Crystal & System & Functional & Remark & Result \\
\hline
BCl$_{3}$ on fluorinated α-Al$_{2}$O$_{3}$(0001) with 15.3 bridging F/nm² & not dissociated, surface concentration 0.73E14 cm-2 & RPBE-D3//r²SCAN+rVV10 & not checked against measurements & adsorption energy (negative if bound) -0.29 eV \\
W(CO)$_{6}$/H/Si$_{0.5}$Ge$_{0.5}$(100)-(2×1) with 1 ML H, i.e. one H per surface dimer atom & not dissociated, surface concentration 0.82E14 cm-2 & rev-vdW-DF2//r²SCAN+rVV10 & not checked against measurements; one random arrangement of the alloy & adsorption energy (negative if bound) -0.37 eV \\
HfCp2Me2 adsorbed on Mo(110), with half a layer of O in threefold hollows (2×1) & not dissociated, surface concentration 0.89E14 cm-2 & r²SCAN+rVV10 & not checked against measurements; at best metastable, as a reacted form is lower in r2SCAN+rVV10 & adsorption energy (negative if bound) -1.39 eV \\
N2O adsorbed on α-cristobalite SiO2(101) with 4.9 single silanols per nm² & coverage 0.61 per nm², intact & ωB97M-V//r²SCAN+rVV10 & the same calculation in r2SCAN+rVV10 missed its lab check & adsorption energy (negative if bound) -0.26 eV \\
HF adsorbed on Si(100)-(2×1), with one NH2 and one H on each dimer, and every NH2 on the same side of the row & coverage 0.85 per nm², intact & r²SCAN+rVV10 & not checked against measurements & adsorption energy (negative if bound) -0.79 eV \\
Si-terminated MoSi$_{2}$(10$\bar{1}$1) slab (hexagonal bulk structure) with CH$_{3}$ adsorbed & - & RPBE//rev-vdW-DF2 & the same calculation in rev-vdW-DF2 missed its lab check & adsorption energy (negative if bound) -2.06 eV; formation energy (against CH4(g) and H2(g)) 0.32 eV \\
dicobalt hexacarbonyl tert-butylacetylene adsorbed on bare W(110) & coverage 0.67 per nm², intact & vdW-DF2 & the same calculation in r2SCAN+rVV10 missed its lab check; partly dissociated, with a bond stretched by over 18% & adsorption energy (negative if bound) -3.70 eV \\
fluorinated m-HfO$_{2}$($\bar{1}$11) (18.3 F/nm²) with adsorbed HCHO & not dissociated, surface concentration 0.76E14 cm-2 & RPBE-D3//r²SCAN+rVV10 & not checked against measurements; the surface is metastable, as it has a lower form; a bond of the surface opens & adsorption energy (negative if bound) -0.54 eV \\
HI/CoSi(100) with mixed Co/Si termination & - & r²SCAN+rVV10//rev-vdW-DF2 & the same calculation in rev-vdW-DF2 missed its lab check; the slab's lower magnetic state isn't used & adsorption energy (negative if bound) -0.86 eV \\
SiH2(NHtBu)2 adsorbed on bare anatase TiO2(101) & not dissociated, surface concentration 0.52E14 cm-2 & RPBE-D3//r²SCAN+rVV10 & not checked against measurements; at best metastable, as a reacted form is lower in r2SCAN+rVV10 & adsorption energy (negative if bound) -1.41 eV \\
AsH3 adsorbed on bare rutile SnO2(110) & coverage 0.78 per nm², intact & RPBE-D3//r²SCAN+rVV10 & not checked against measurements; depends on the slab's thickness; at best metastable, as a reacted form is lower in r2SCAN+rVV10 & adsorption energy (negative if bound) -0.88 eV \\
HI on Al-terminated Al$_{3}$Ti(110) & - & r²SCAN+rVV10//rev-vdW-DF2 & the same calculation in rev-vdW-DF2 missed its lab check; some starts fell apart, so it may be short-lived & adsorption energy (negative if bound) -0.28 eV \\
adsorbed CH$_{2}$CHI on Rh(111) & - & r²SCAN+rVV10//rev-vdW-DF2 & the same calculation in rev-vdW-DF2 missed its lab check; some starts fell apart, so it may be short-lived; the slab's lower magnetic state isn't used & adsorption energy (negative if bound) -2.49 eV; formation energy (against CH4(g), HI(g) and H2(g)) 0.71 eV \\
Mo(CO)6 adsorbed on 4H-SiC(0001), with one OH on each top Si atom & coverage 1.02 per nm², intact & ωB97M-V//r²SCAN+rVV10 & not checked against measurements; an idealized termination & adsorption energy (negative if bound) -0.45 eV \\
EtSH adsorbed on fluorinated bixbyite In2O3(111), with 3.4 bridging F per nm² & not dissociated, surface concentration 0.56E14 cm-2 & RPBE-D3//r²SCAN+rVV10 & not checked against measurements & adsorption energy (negative if bound) -0.98 eV \\
Ru(CH2CHCHCH2)(PhEt) adsorbed on Ru(0001) precovered with 10.1 H per nm² & 1.59 nm² cell, PhEt: ethylbenzene & RPBE//rev-vdW-DF2 & the same calculation in rev-vdW-DF2 missed its lab check on clean surfaces; the search may have missed a lower arrangement of the layer & adsorption energy (negative if bound) 0.02 eV; change in adsorption energy from the clean surface (positive if weaker) 0.42 eV \\
AlH$_{2}$I on Al-terminated RuAl(100) & - & rev-vdW-DF2 & this method missed its lab check & adsorption energy (negative if bound) -2.61 eV; formation energy (against Al(s), HI(g) and H2(g)) -2.67 eV \\
CH3CHO adsorbed on Ir(211) & - & optB88-vdW//rev-vdW-DF2 & the same calculation in rev-vdW-DF2 missed its lab check & adsorption energy (negative if bound) -1.65 eV; formation energy (against CH4(g), H2O(g) and H2(g)) 0.84 eV \\
SiCl$_{4}$ on β-Si$_{3}$N$_{4}$(0001) with surface coverages of 6.0 NH$_{2}$/nm² and 6.0 NH/nm² & not dissociated, surface concentration 0.67E14 cm-2 & RPA+rSE@PBEsol//r²SCAN+rVV10 & not checked against measurements & adsorption energy (negative if bound) -0.37 eV \\
SiCl$_{4}$ adsorbed on AlN(0001) with OH on 3/4 of the top Al atoms and H$_{2}$O on the remaining 1/4 & not dissociated, surface concentration 1.00E14 cm-2 & ωB97M-V//r²SCAN+rVV10 & not checked against measurements; partly dissociated, with a bond stretched by over 18%; the slab has an unscreened polarization field; the surface is metastable, as it has a lower form; a bond of the surface opens & adsorption energy (negative if bound) -0.51 eV \\
NiF$_{2}$/NiSi(111) with mixed Ni/Si termination & - & r²SCAN+rVV10//rev-vdW-DF2 & the same calculation in rev-vdW-DF2 missed its lab check; some starts fell apart, so it may be short-lived & adsorption energy (negative if bound) -4.37 eV; formation energy (against Ni(s), HF(g) and H2(g)) -2.16 eV \\
SiCl$_{3}$I(ads) on the mixed Si–Ti termination of C54-TiSi$_{2}$(131) (unit cell edges a < b < c) & - & r²SCAN+rVV10//rev-vdW-DF2 & the same calculation in rev-vdW-DF2 missed its lab check; an adsorbate has partly split; some starts fell apart, so it may be short-lived & adsorption energy (negative if bound) -2.11 eV; formation energy (against HCl(g), SiH4(g), HI(g) and H2(g)) -5.25 eV \\
adsorbed OCHNCO on Cu(111) & - & r²SCAN+rVV10//rev-vdW-DF2 & the same calculation in rev-vdW-DF2 missed its lab check & adsorption energy (negative if bound) -1.29 eV; formation energy (against H2O(g), CH4(g), NH3(g) and H2(g)) 4.55 eV \\